| crystal | system | functional | remark | turning-point distance for a collision energy of 1000 eV [Å] | turning-point distance for a collision energy of 3000 eV [Å] |
|---|---|---|---|---|---|
| isolated neutral Mg–Ga atom pair | lowest state found, head-on (180° c.m. scattering), c.m. energies | scalar-relativistic MP2 | not checked against measurements | 0.451 | 0.2982 |
| an isolated pair of neutral Na and Nb atoms | lowest electronic state found, head-on collision, by centre-of-mass energy | scalar-relativistic PBE0 | not checked against measurements | 0.4864 | 0.3176 |